Simulation summary

ordered Sc$_{0.2}$In$_{0.4}$Ga$_{0.4}$N (R3m), Cd incorporated on the Ga sublattice (Cd$_{\mathrm{Ga}}$) (site 1 of 2), 1 of 6 replaced / LDA (remark: doubtful: a missing or small moment may come from starting with too little spin, or none) / net spin moment of the cell: 0.000 μB / largest spin moment on one atom: 0.000 μB
CsNaPH (P3m1), Ca incorporated on the Na sublattice (Ca$_{\mathrm{Na}}$), 1 of 9 replaced / PBEsol / net spin moment of the cell: 0.926 μB
HPbSeBr (C2/m), neutral H interstitial, 24-atom cell / LDA (remark: doubtful: a missing or small moment may come from starting with too little spin, or none) / net spin moment of the cell: 0.000 μB / largest spin moment on one atom: 0.000 μB
VNbO4 (C2/c), neutral V vacancy, 24-atom cell / r2SCAN / net spin moment of the cell: 3 μB / largest spin moment on one atom: 0.837 μB
BaCuPS4 (I-4), Ni substituting for Cu, 1 in 4 / PBEsol / net spin moment of the cell: 1 μB / largest spin moment on one atom: 0.604 μB
Mn$_{3}$WO$_{6}$ (R-3), neutral interstitial Mn (Mn$_{\mathrm{i}}$), 40-atom host supercell / PBEsol (remark: not the ground state; doubtful: the cell isn't fully relaxed) / net spin moment of the cell: 61 μB / largest spin moment on one atom: 4.102 μB
L12 CoPt$_{3}$, Zr incorporated on the Co sublattice (Zr$_{\mathrm{Co}}$), 1 of 8 replaced / PBEsol (remark: doubtful) / net spin moment of the cell: 19.46 μB
Ni3V2O8 (Cmce), Pt substituting for Ni (site 2 of 2), 1 in 6 / SOGGA11 / net spin moment of the cell: 9.999 μB / largest spin moment on one atom: 1.524 μB
Ga$_{3}$AlN$_{3}$P (Pm), neutral interstitial N (N$_{\mathrm{i}}$), 32-atom host supercell / LMBJ / net spin moment of the cell: 1 μB / largest spin moment on one atom: 0.203 μB
Sr$_{2}$ScGaO$_{5}$ (Cm), Zn incorporated on the Ga sublattice (Zn$_{\mathrm{Ga}}$), 1 of 4 replaced / r2SCAN (remark: doubtful: the moment doesn't fit the electron count, so bands are partly filled on this k-mesh) / net spin moment of the cell: 0.776 μB / largest spin moment on one atom: 0.136 μB
Cd$_{5}$ZnS$_{5}$Te (P3m1), neutral Cd vacancy (V$_{\mathrm{Cd}}$) (site 5 of 5), 36-atom host supercell / mBEEF (remark: doubtful) / net spin moment of the cell: 0.125 μB / largest spin moment on one atom: 0.022 μB
BaCo2P2O8 (P-3), neutral P vacancy, 39-atom cell / r2SCAN / net spin moment of the cell: 23 μB / largest spin moment on one atom: 2.863 μB
BiCo$_{2}$F$_{9}$ (P321), O incorporated on the F sublattice (O$_{\mathrm{F}}$) (next to 1 Co), 1 of 27 replaced / HSE06 (remark: not the ground state) / net spin moment of the cell: 19 μB / largest spin moment on one atom: 3.328 μB
Cd$_{7}$S$_{2}$Te$_{5}$ (R3m), neutral Cd vacancy (V$_{\mathrm{Cd}}$) (site 3 of 7), 42-atom host supercell / r2SCAN (remark: doubtful) / net spin moment of the cell: 0.232 μB / largest spin moment on one atom: 0.091 μB
BaTaRhO$_{6}$ (P312), Cl incorporated on the O sublattice (Cl$_{\mathrm{O}}$), 16.7% Cl doping / AM05 / net spin moment of the cell: 1 μB / largest spin moment on one atom: 0.553 μB
CsRbAgSb (P2$_{1}$/m), neutral Rb vacancy (V$_{\mathrm{Rb}}$), 32-atom host supercell / PBEsol+D3 (remark: doubtful: the moment doesn't fit the electron count, so bands are partly filled on this k-mesh) / net spin moment of the cell: 0.893 μB / largest spin moment on one atom: 0.200 μB
Cs1 O8 P2 Ta1 (#12), P_i⁰, 48-atom cell / r2SCAN / net spin moment of the cell: 1 μB / largest spin moment on one atom: 0.212 μB
BeZnS$_{2}$ (I-42d), neutral Zn vacancy (V$_{\mathrm{Zn}}$), 32-atom host supercell / LDA (remark: doubtful) / net spin moment of the cell: 0.222 μB / largest spin moment on one atom: 0.029 μB
Li$_{4}$CuCl$_{5}$ (R3m), Hg incorporated on the Li sublattice (Hg$_{\mathrm{Li}}$) (site 3 of 4), 1 of 16 replaced / AM05 (remark: doubtful: the moment doesn't fit the electron count, so bands are partly filled on this k-mesh) / net spin moment of the cell: 0.778 μB / largest spin moment on one atom: 0.171 μB
Cd$_{7}$STe$_{6}$ (R3m), Al incorporated on the Cd sublattice (Al$_{\mathrm{Cd}}$) (site 5 of 7), 1 of 21 replaced / HSE06 (remark: doubtful) / net spin moment of the cell: 0.000 μB / largest spin moment on one atom: 0.000 μB
ordered BaZr$_{0.5}$Ti$_{0.5}$O$_{3}$ (Fm-3m), neutral interstitial Ti (Ti$_{\mathrm{i}}$), 30-atom host supercell / PBEsol (remark: doubtful: the moment doesn't fit the electron count, so bands are partly filled on this k-mesh) / net spin moment of the cell: 0.526 μB / largest spin moment on one atom: 0.136 μB
TeO$_{3}$ (R-3c), Sn incorporated on the Te sublattice (Sn$_{\mathrm{Te}}$), 1 of 8 replaced / SCAN / net spin moment of the cell: 2 μB / largest spin moment on one atom: 0.180 μB
Ga$_{2}$AlPSb$_{2}$ (I-4m2), neutral antisite Ga on the Sb sublattice (Ga$_{\mathrm{Sb}}$), 30-atom host supercell / r²SCAN+D3(BJ)-ATM / net spin moment of the cell: 0.075 μB / largest spin moment on one atom: 0.011 μB
K$_{2}$PtBr$_{4}$ (P4/mmm), Te incorporated on the Br sublattice (Te$_{\mathrm{Br}}$), 1 of 16 replaced / BLYP / net spin moment of the cell: 1 μB / largest spin moment on one atom: 0.585 μB
ordered W$_{0.5}$Mo$_{0.5}$Se$_{1.5}$Te$_{0.5}$ (P-3m1), Bi incorporated on the Te sublattice (Bi$_{\mathrm{Te}}$), 1 of 8 replaced / rVV10 (remark: doubtful: the moment doesn't fit the electron count, so bands are partly filled on this k-mesh) / net spin moment of the cell: 0.621 μB / largest spin moment on one atom: 0.069 μB
ZrO$_{2}$ (Pca2$_{1}$), In incorporated on the Zr sublattice (In$_{\mathrm{Zr}}$), 1 of 8 replaced / LDA / net spin moment of the cell: 0.974 μB
ilmenite-type MgGeO3 (R-3), Co substituting for Mg, 1 in 8 / EV93 / net spin moment of the cell: 3.002 μB / largest spin moment on one atom: 2.617 μB
K6Fe2O5 (Cm), neutral O vacancy (site 3 of 3), 26-atom cell / PBEsol / net spin moment of the cell: 2 μB / largest spin moment on one atom: 3.025 μB
cubic CdTe, W incorporated on the Cd sublattice (W$_{\mathrm{Cd}}$), 1 of 16 replaced / PBEsol (remark: doubtful) / net spin moment of the cell: 0.248 μB / largest spin moment on one atom: 0.160 μB
Ca$_{2}$SnO$_{4}$ (Pbam), Sc incorporated on the Sn sublattice (Sc$_{\mathrm{Sn}}$), 1 of 4 replaced / r2SCAN / net spin moment of the cell: 1 μB / largest spin moment on one atom: 0.263 μB
Ba2SrCl6 (Immm), La substituting for Sr, 1 in 4 / PBEsol / net spin moment of the cell: 1 μB / largest spin moment on one atom: 0.421 μB
ordered Mg$_{0.375}$Hg$_{0.125}$Zn$_{0.5}$Te (P3m1), neutral Zn vacancy (V$_{\mathrm{Zn}}$) (site 1 of 4), 48-atom host supercell / PBEsol (remark: doubtful: the moment doesn't fit the electron count, so bands are partly filled on this k-mesh) / net spin moment of the cell: 1.332 μB / largest spin moment on one atom: 0.152 μB